{"formula": "wurtzite AlN", "case": "C at the N position, net magnetization 0 μB (q = +5), 1 μB (q = +4), metastable geometry for q = +4", "xc": "DD-r²SCAN", "remark": "it has rearranged away from the named sites; an unsure charge correction", "mass-weighted displacement ΔQ between the charge states (+5/+4) [amu^½ Å]": 2.42, "largest displacement of an atom between the charge states (+5/+4) [Å]": 0.29}
{"formula": "4H-SiC", "case": "P at the C position paired with a missing Si atom, on a hexagonal Si lattice site and a quasi-cubic C lattice site, total spin moment 1 μB in the 0 charge state and 0 μB in the -1 charge state", "xc": "HSE06 hybrid DFT", "remark": "the same atoms are lower as another defect; the spin is unsure; it has rearranged away from the named sites; one charge would lose its carrier to a band", "mass-weighted displacement ΔQ between the charge states (0/-1) [amu^½ Å]": 6.56, "largest displacement of an atom between the charge states (0/-1) [Å]": 0.92}